Compound  System  Functional  Mean ratio of phonon linewidth to phonon frequency at 300 K from the Boltzmann equation with HSE06 force constants [%]
tetragonal spinel copper(II) chromite  temperature: 300  Boltzmann equation in the hybrid HSE06  2.20